Computed values

According to r2SCAN+rVV10, InSb2S4Cl (C2/m) (calculated at 300 K) has a median free path (heat carriers) of 17 nm, a median speed (heat carriers) of 1.9 km/s and a median lifetime (heat carriers) of 8.5 ps.